First-principles data

| crystal | symmetry | measured | method | result |
|---|---|---|---|---|
| trigonal Ba₂(BO₃)Br | P-3m1, no. 164 | - | HSE | theoretical least direct gap 4.91 eV |
| cubic ScRu₂Sb | Fm-3m, no. 225 | - | HSE | theoretical least direct gap 0.25 eV; theoretical band gap with spin-orbit coupling 0.14 eV |
| tetragonal SrAgCuSiSe₄ | I-4, no. 82 | - | HSE | theoretical least direct gap 2.01 eV; theoretical band gap with spin-orbit coupling 1.46 eV; density 5.18 g/cm³; energy above competing phases 11 meV/atom |
| hexagonal ThO₂ | P6₃/mmc, no. 194 | ThO2 (Fm-3m): band gap = 5.5 eV (approximate), optical gap = 6.0 eV (approximate value); ThO2 (cubic, Fm-3m): density = 10010 kg/m³ | HSE06+D3 | theoretical least direct gap 1.01 eV; theoretical band gap with spin-orbit coupling 1.05 eV; density 10.30 g/cm³; energy above competing phases 773 meV/atom |
| monoclinic YBiFeCrO₆ | Pc, no. 7 | - | HSE | theoretical least direct gap 2.73 eV; density 7.31 g/cm³; energy above competing phases 42 meV/atom |
| monoclinic CaV₂O₆ | C2/m, no. 12 | - | HSE | theoretical least direct gap 4.53 eV |
| trigonal Ca₁₅Mg₆Sb₄As₂S₁₂ | P3, no. 143 | - | HSE | theoretical least direct gap 1.55 eV; theoretical band gap with spin-orbit coupling 1.38 eV |
| monoclinic Ba₂Cd₃O₅ | C2/m, no. 12 | - | HSE | theoretical least direct gap 2.42 eV; theoretical band gap with spin-orbit coupling 1.81 eV |